Q: What does harmonic transition-state theory on optB88-vdW//rev-vdW-DF2 give for the reaction Ti(C2H5)(CH3)Cl2* → Ti(C2H4)(CH3)Cl2* + H* on Al-terminated Al3Ti(110) (remark: the same calculation in rev-vdW-DF2 missed its lab check on barriers; further bonds break past the saddle)?
A: The log10(k1/s⁻¹), forward step, T = 200 °C is 2.8, the log10(k1/s⁻¹), forward step, T = 300 °C is 4.6, the log10(k1/s⁻¹), forward step, T = 400 °C is 5.9 and the log10 of the site-normalized backward rate constant in s⁻¹ at unit coverages, 300 °C is 7.0.

Task: estimate the harmonic transition-state theory on optB88-vdW//rev-vdW-DF2 result for the reaction COH* → OH* + C* on Mo/Si-terminated tetragonal MoSi2(110) (remark: the same calculation in rev-vdW-DF2 missed its lab check on barriers).
Answer: log10(k1/s⁻¹), forward step, T = 200 °C 4.5, log10(k1/s⁻¹), forward step, T = 300 °C 5.9, log10(k1/s⁻¹), forward step, T = 400 °C 6.9 and log10 of the site-normalized backward rate constant in s⁻¹ at unit coverages, 300 °C -0.9

Task: estimate the harmonic transition-state theory on optB88-vdW//rev-vdW-DF2 result for *CH3CH(CH3)NC(CH3)N → *CH3C(CH3)NC(CH3)N + *H over Cu(111) (remark: the same calculation in rev-vdW-DF2 missed its lab check on barriers).
Answer: log10(k1/s⁻¹), forward step, T = 200 °C 4.4, log10(k1/s⁻¹), forward step, T = 300 °C 6.0, log10(k1/s⁻¹), forward step, T = 400 °C 7.1 and log10 of the site-normalized backward rate constant in s⁻¹ at unit coverages, 300 °C 7.4

Q: What does harmonic transition-state theory on RPBE//rev-vdW-DF2 give for *SiSiSi → *Si2 + *Si over Rh(111) (remark: an adsorbate's atoms are at most weakly bonded to each other)?
A: The log10(k1/s⁻¹), forward step, T = 200 °C is 10.9, the log10(k1/s⁻¹), forward step, T = 300 °C is 11.2, the log10(k1/s⁻¹), forward step, T = 400 °C is 11.4 and the log10 of the site-normalized backward rate constant in s⁻¹ at unit coverages, 300 °C is 10.8.